PBEsol run on SnLa3C (I4mm) finished: ab-plane electron-phonon resistivity at 300 K = 110.0 μΩ-cm, phonon resistivity ρ_ph parallel to c at T = 300 K = 142.8 μΩ-cm, electron-phonon interaction constant lambda = 0.901, electron mean free path λ (300 K) = 1.908 nm
r2SCAN run on AlTaZrC (P-3m1) finished: ab-plane electron-phonon resistivity at 300 K = 24.94 μΩ-cm, phonon resistivity ρ_ph parallel to c at T = 300 K = 43.52 μΩ-cm, electron-phonon interaction constant lambda = 0.313, electron mean free path λ (300 K) = 8.509 nm
PBEsol run on NbHfN2 (P63/mmc), at the lattice parameters of HfZrN2 (remark: doubtful) finished: ab-plane electron-phonon resistivity at 300 K = 170.1 μΩ-cm, phonon resistivity ρ_ph parallel to c at T = 300 K = 87.32 μΩ-cm, electron-phonon interaction constant lambda = 2.982, electron mean free path λ (300 K) = 0.794 nm
r2SCAN run on Nb4SiC2P (P-6m2) finished: ab-plane electron-phonon resistivity at 300 K = 26.21 μΩ-cm, phonon resistivity ρ_ph parallel to c at T = 300 K = 21.35 μΩ-cm, electron-phonon interaction constant lambda = 0.429, electron mean free path λ (300 K) = 7.265 nm
r2SCAN run on Al3Ag2La (P6/mmm) finished: ab-plane electron-phonon resistivity at 300 K = 17.13 μΩ-cm, phonon resistivity ρ_ph parallel to c at T = 300 K = 17.90 μΩ-cm, electron-phonon interaction constant lambda = 0.303, electron mean free path λ (300 K) = 11.73 nm
r2SCAN run on ScYAsTe (R3m) finished: ab-plane electron-phonon resistivity at 300 K = 34.26 μΩ-cm, phonon resistivity ρ_ph parallel to c at T = 300 K = 190.4 μΩ-cm, electron-phonon interaction constant lambda = 0.325, electron mean free path λ (300 K) = 4.914 nm
r2SCAN run on ZnAu3 (P-6m2) finished: ab-plane electron-phonon resistivity at 300 K = 9.324 μΩ-cm, phonon resistivity ρ_ph parallel to c at T = 300 K = 9.524 μΩ-cm, electron-phonon interaction constant lambda = 0.507, electron mean free path λ (300 K) = 11.77 nm
r2SCAN run on PdZnSrGe2 (I-4m2) finished: ab-plane electron-phonon resistivity at 300 K = 22.80 μΩ-cm, phonon resistivity ρ_ph parallel to c at T = 300 K = 16.22 μΩ-cm, electron-phonon interaction constant lambda = 0.442, electron mean free path λ (300 K) = 7.746 nm
PBEsol run on AlB2-type TiB2 (P6/mmm) finished: ab-plane electron-phonon resistivity at 300 K = 5.972 μΩ-cm, phonon resistivity ρ_ph parallel to c at T = 300 K = 7.513 μΩ-cm, electron-phonon interaction constant lambda = 0.116, electron mean free path λ (300 K) = 40.58 nm [observed: resistivity 6.7 μΩ cm (single crystal, 298 K, 16.5 and 90 deg to growth axis), resistivity 6.5 μΩ cm (single crystal, along c, 293 K)]
r2SCAN run on Sn2Na5 (R-3m) finished: ab-plane electron-phonon resistivity at 300 K = 27.82 μΩ-cm, phonon resistivity ρ_ph parallel to c at T = 300 K = 48.23 μΩ-cm, electron-phonon interaction constant lambda = 0.232, electron mean free path λ (300 K) = 11.79 nm
r2SCAN run on Zr2CO (R-3m) finished: ab-plane electron-phonon resistivity at 300 K = 13.04 μΩ-cm, phonon resistivity ρ_ph parallel to c at T = 300 K = 43.60 μΩ-cm, electron-phonon interaction constant lambda = 0.476, electron mean free path λ (300 K) = 7.506 nm
PBEsol run on Sc2Se (P-3m1) finished: ab-plane electron-phonon resistivity at 300 K = 72.03 μΩ-cm, phonon resistivity ρ_ph parallel to c at T = 300 K = 65.15 μΩ-cm, electron-phonon interaction constant lambda = 0.283, electron mean free path λ (300 K) = 3.214 nm